| Crystal | Space group | Case | Functional | Remark | Result |
|---|---|---|---|---|---|
| GaAs (gallium monoarsenide) | F-43m | (111) ISF, 3% out-of-plane compression, with work against the resulting constant stress counted in the energy | PBEsol on r2SCAN geometries | - | step in an electron's potential energy across the fault (going towards the cation face) -0.002 eV |
| bare (110) face of molybdenum | - | reaction MoOCl4 → MoOCl3* + Cl* at a full inhibitor layer of butanal (bound by butanal → C4H7O* + ½ H2; 5.9 per nm²), 1.54 nm² supercell, gas pressure 10 Pa | transition-state theory on rev-vdW-DF2//r2SCAN+rVV10 | not checked against measurements; an unconfirmed saddle; each molecule is taken to wait as the bound ion; the adsorbed precursor is ionized, so this holds only at about one per cell; the inhibitors move aside, over an unknown barrier; with estimated vibrations | log10 of the rate constant of the reaction from the adsorbed state in s⁻¹ (400 °C) -3.7 |
| beta-trisilicon tetranitride | P6_3/m | iridium in an interstitial position, total magnetization (μB): 1 for q = 0, 0 for q = -1 | DD-r2SCAN | such values missed their lab check | vertical emission energy if radiative (electron capture at charge 0) 1.51 eV; vertical photoionization energy (electron release from charge -1) 4.58 eV; vertical emission energy if radiative (hole capture at charge -1) 2.37 eV; vertical photoionization energy (hole release from charge 0) 5.45 eV |
| decomposition of surface-bound CHCOH to surface-bound CCOH and hydrogen adatom on Cu(111) | - | - | harmonic transition-state theory on rev-vdW-DF2 | this method missed its lab check on barriers | log10 of the forward rate constant in s⁻¹ (200 °C) -3.9; log10 of the forward rate constant in s⁻¹ (300 °C) -0.8; log10 of the forward rate constant in s⁻¹ (400 °C) 1.3; log10 of the backward rate constant in s⁻¹ (300 °C, per site at unit coverages) 5.1; log10 of the reaction probability per collision from the gas (300 °C) -2.0 |
| amorphous In-Ga-Zn oxide (In:Ga:Zn = 1:3:2) | - | In atom (neighbours O at 2.08, 2.13, 2.18, 2.20 and 2.22 Å; nearest metal Zn at 3.04 Å; 3.1 Å from the defect) at interstitial H (charge 0; as H on metal; nearest metals In at 2.2 Å, Ga at 2.7 Å, Ga at 2.9 Å, Zn at 3.0 Å and Zn at 3.0 Å) | HSE06 on r2SCAN geometries | a learned potential made the glass; this method's Ga and In couplings were 30 to 70% too small in two measured radicals; the isotropic part lacks core polarization; this form is never the stable one in HSE06 | isotropic ¹¹⁵In hyperfine coupling -20.9 MHz; principal ¹¹⁵In hyperfine value (smallest in size) -20.4 MHz; principal ¹¹⁵In hyperfine value (middle in size) -20.8 MHz; principal ¹¹⁵In hyperfine value (largest in size) -21.3 MHz |
| α-cristobalite SiO2(101) with a single-silanol density of 4.9 nm⁻² | - | band of the O-H stretch of weakly hydrogen-bonded OH bonded to Si (the higher in wavenumber of 2 such; one mode per cell) at the reacting site before the step O-MoCl4* + H2O → O-MoCl3(OH)* + HCl (earlier: MoCl5 binds at O-H and loses Cl as HCl), simulation cell of 1.6 nm² | rev-vdW-DF2 | not checked against measurements | infrared intensity (per cell, field normal to the surface) 5.8 km/mol |
| gas-phase reaction Zr(N(CH3)2)4 → Zr(N(CH3)2)3(CH3N) + CH3 | - | - | PBE0-D3(BJ) | not checked against measurements | reaction enthalpy at 298 K 334.6 kJ/mol; reaction entropy at 298 K and 1 bar 172 J/(mol K) |
| vitreous Y2Si2O7 | - | reaction Si-O + H2O → Si-OH + H-O of one molecule with one Si-O bond, at one 1.62 Å bond picked for a low transition state, with the attacked Si bonded to 4 O, and the leaving O to 1 Si and 2 Y at angles of 94° and 126° to the bond, at the transition state | r2SCAN+rVV10 | a learned potential made the glass; other bonds change too; the attacked bond doesn't fully break | Bader charge of the attacked Si 3.21 e; Bader charge of the leaving O -1.49 e; Bader charge of the molecule's O -1.38 e; Bader charge of the transferred H 0.66 e |
| the gas-phase dissociation SiMeCl3 → SiCl3 + CH3 | - | - | CCSD(T)//ωB97X-D3(BJ) | not checked against measurements | bond dissociation energy at 0 K 4.02 eV |
| aqueous cleavage of the Si-N bond of Si(OSi(OH)3)(OH)2-NHSiH3 (a cluster model of nitride with silica on it) by acid hydrolysis with H3O⁺ | - | with 3 extra explicit water molecules and 1 M etchant, via an associative route | PBE0-D3(BJ)/SMD//B3LYP-D4 | this method missed its lab check; in ωB97M-V/SMD it lies below a neighboring minimum, so is no barrier from that side | Gibbs energy of the second transition state relative to the separated reactants (H transfer, 25 °C) 22.7 kJ/mol |
| tetragonal SnO2 (P42/mnm) with 4.17% of the Sn atoms replaced by As (1.1×10²¹ cm⁻³) | - | periodic dopants in the neutral charge state, lattice vectors of the r2SCAN-relaxed undoped host, spin-orbit effects omitted | r2SCAN | not checked against measurements | number of free electrons per dopant 1 |
| pair of neutral Rb and Ir atoms in vacuum | - | lowest-energy state found, ratio of the interatomic potential to the unscreened nuclear repulsion | scalar-relativistic r2SCAN | not checked against measurements | screening function (0.8 Å apart) 0.0119; screening function (0.9 Å apart) 0.00815; screening function (1 Å apart) 0.00557 |
| gaseous SnF3Cl | - | name: chlorotrifluorotin | binary-encounter-Bethe (BEB) theory on Hartree-Fock orbitals with an ωB97M-V threshold | not checked against measurements | total electron-impact ionization cross section at 200 eV 7.08 Å²; total electron-impact ionization cross section at 500 eV 4.49 Å²; total electron-impact ionization cross section at 1000 eV 2.81 Å² |
| reaction Ru(chd)(CO)3* → Ru(cyclo[CH2CHCHCHCHCH])(CO)3* + H* on Ru(0001) precovered with 7.5 CO per nm² | - | 1.59 nm² cell, chd: 1,3-cyclohexadiene | harmonic transition-state theory on r2SCAN+rVV10//rev-vdW-DF2 | the same calculation in rev-vdW-DF2 missed its lab check on clean surfaces' barriers; the barrier may be too high, as the path starts above the reactants' lowest state | log10 of the forward rate constant in s⁻¹ (200 °C) -1.9; log10 of the forward rate constant in s⁻¹ (300 °C) 0.9; log10 of the forward rate constant in s⁻¹ (400 °C) 2.9; log10 of the backward rate constant in s⁻¹ (300 °C, per site at unit coverages) 1.4; log10 of the reaction probability per collision from the gas (300 °C, if the layer doesn't block it) 0.0 |
| 2H-stacked WS2 (P63/mmc) in which tantalum substitutes for 3.12% of the tungsten atoms (impurity density 5.7×10²⁰ cm⁻³) | - | ordered uncharged dopants in a bulk layered crystal, r2SCAN+rVV10-optimized lattice of the undoped material, spin-orbit effects ignored | LAK on r2SCAN+rVV10 geometries | not checked against measurements | shift of the valence band edge on doping (aligned at the host's cores) 0.071 eV; spectral weight kept by the valence band edge 97 %; share of the valence band edge on Ta 2.7 %; shift of the conduction band edge on doping (aligned at the host's cores) 0.030 eV; spectral weight kept by the conduction band edge 98 %; share of the conduction band edge on Ta 0.4 % |
| HfCl4 adsorbed on InP(100)-(2×2), ending in P dimers with one H each | - | coverage 0.72 per nm², intact | rev-vdW-DF2//r2SCAN+rVV10 | not checked against measurements | adsorption energy (negative if bound) -1.05 eV |